Q: What does r2SCAN meta-GGA give for the O atom (of those within 4 Å) whose 1s level changes most at an O vacancy (charge +2) in reduced-density amorphous InGaZnO4 (ρ = 4.75 g cm⁻³) (remark: such values missed their lab check; a learned potential made the glass; some sites aren't minima in HSE06; some sites include a lasting rearrangement of the glass)?
A: The unsigned ¹⁷O QCC (C_Q), avg. of 36 sites is 4.47 MHz, the ¹⁷O C_Q magnitude (min of 36 sites) is 1.59 MHz, the highest absolute value of C_Q(¹⁷O) across 36 sites is 6.73 MHz, the site-to-site variation in the absolute ¹⁷O quadrupole coupling constant C_Q (1σ, 36 sites) is 1.56 MHz and the mean absolute nuclear quadrupole coupling constant C_Q of oxygen-17 across the 5 sites bonded to 2 indium and 1 gallium neighbours is 5.30 MHz.

Task: estimate the r2SCAN meta-GGA result for the O atom (of those within 4 Å) whose 1s level changes most at an O vacancy (charge +2) in a-GaZnO (Ga:Zn = 1:5) (remark: such values missed their lab check; a learned potential made the glass; some sites include a lasting rearrangement of the glass).
Answer: ⟨abs(C_Q)⟩ of ¹⁷O over 3 sites bonded to 3 Zn 3.49 MHz and ⟨abs(C_Q)⟩ of ¹⁷O over 7 sites bonded to 4 Zn 2.08 MHz

Task: estimate the HSE06 on r²SCAN geometries result for the O atom (of those within 4 Å) whose 1s level changes most at an O vacancy holding one H (charge +1) in amorphous In-Ga-Zn-O (In:Ga:Zn = 1:2:1) (remark: such values missed their lab check; a learned potential made the glass; some sites include a lasting rearrangement of the glass).
Answer: unsigned ¹⁷O QCC (C_Q), avg. of 24 sites 4.70 MHz, ¹⁷O C_Q magnitude (min of 24 sites) 1.72 MHz, highest absolute value of C_Q(¹⁷O) across 24 sites 7.05 MHz, site-to-site variation in the absolute ¹⁷O quadrupole coupling constant C_Q (1σ, 24 sites) 1.68 MHz, mean absolute nuclear quadrupole coupling constant C_Q of oxygen-17 across the 5 sites bonded to 2 gallium and 1 zinc neighbours 5.62 MHz and mean absolute nuclear quadrupole coupling constant C_Q of oxygen-17 across the 3 sites bonded to 2 indium and 1 gallium neighbours 5.81 MHz

Q: What does LAK on r²SCAN geometries give for the O atom (of those within 4 Å) whose 1s level changes most at an O vacancy (charge 0) in a-GaZnO (Ga:Zn = 1:2) (remark: such values missed their lab check; a learned potential made the glass; some sites include a lasting rearrangement of the glass)?
A: The unsigned ¹⁷O QCC (C_Q), avg. of 28 sites is 3.37 MHz, the ¹⁷O C_Q magnitude (min of 28 sites) is 1.23 MHz, the highest absolute value of C_Q(¹⁷O) across 28 sites is 5.61 MHz, the site-to-site variation in the absolute ¹⁷O quadrupole coupling constant C_Q (1σ, 28 sites) is 1.15 MHz, the mean absolute nuclear quadrupole coupling constant C_Q of oxygen-17 across the 6 sites bonded to 2 gallium and 1 zinc neighbours is 4.44 MHz and the mean absolute nuclear quadrupole coupling constant C_Q of oxygen-17 across the 5 sites bonded to 1 gallium and 2 zinc neighbours is 4.12 MHz.